vdW-DF run on intermetallic Ir4Al, (100)-oriented film, around 9 Å thick, {310} surface in the parent cubic setting, substitutional Co on the outermost Ir sites finished: net magnetic moment μ = 0.27 μB/atom
hybrid DFT (HSE06) run on Pt3TeSe5, antimony substitutional on tellurium (Sb_Te) in a sheet, 1 of 4 replaced (remark: doubtful) finished: vacuum work function = 5.91 eV
MACE-MPA-0 (machine-learned potential) run on Ga4Pt4MgCaBa2 (space group #12) finished: incompressibility = 62 GPa
DFT (r2SCAN) run on YPdAs (space group Pnma) finished: ΔHf = -1.33 eV per atom
DFT (r2SCAN) run on intermetallic ZrRuAu2 (space group #123), neutral zirconium vacancy (V_Zr), 32-atom supercell, elemental reference states finished: ΔEf = 4.02 eV
DFT (r2SCAN) run on NbRh4Al5 (space group P4/mmm), (110) surface, 8.3 Å film finished: mean nearest-neighbour (NN) spacing = 2.539 Å, separation of the film's two opposite outermost atomic planes = 6.486 Å, shortest interatomic distance = 2.473 Å
hybrid DFT (HSE06) run on gadolinium oxide GdO2 (space group #12) (remark: doubtful: it includes the strain energy of another functional's geometry) finished: ΔHf = -2.95 eV per atom
DFT-LDA run on hexagonal Ga3Pu, lead substitutional on gallium (Pb_Ga), 1 of 18 replaced (remark: not the ground state; doubtful: the result may have an error that comes from the set-up or the analysis) finished: largest atomic spin magnetic moment = 4.797 μ_B
MACE-MPA-0 (machine-learned potential) run on intermetallic CoNi2Ga6(10-10) surface (space group #164), d_slab = 6.9 Å finished: surface energy = 1.20 J m-2
r2SCAN+SOC run on Hg3Zn3S4Se2 (space group Cm) finished: calculated largest energy gap near the Fermi level = 0.620 eV, calculated E_gap (HOMO-LUMO) = 0.620 eV
hybrid DFT (HSE06) run on Mn4FeRu3Ni4Ga4 (space group P-43m) finished: net magnetic moment μ = 1.40 μB/atom
optB86b-vdW run on HfTi5Nb2N8 (space group I4/mmm), neutral N interstitial, 32-atom cell, from the pure elements (remark: doubtful: it includes the strain energy of another functional's geometry) finished: ΔEf = 3.27 eV
HSEsol run on keatite (silicon(IV) oxide) (space group #96), boron substitutional on silicon (B_Si) (site 1 of 2), 1 of 12 replaced finished: calculated largest energy gap near the Fermi level = 5.363 eV, calculated E_gap (HOMO-LUMO) = 1.859 eV, net spin magnetisation per cell = 1 μ_B, largest atomic spin magnetic moment = 0.409 μ_B [experimental value: undoped SiO2 (amorphous, fused silica): band gap = 9.0 eV (298 K)]
DFT (r2SCAN) run on InBiS2 (space group C2/m), (010) surface, 9.3 Å film finished: surface energy = 0.43 J m-2
DFT-LDA run on Sn2TaS3Te2Se (space group #8) finished: density of electronic states g(E) within roughly 0.4 eV on either side of the Fermi level = 0.380 states/eV per atom
r2SCAN+rVV10 run on SrNiIn4 (space group Cmcm) finished: cell volume per atom = 23.1 Å^3/atom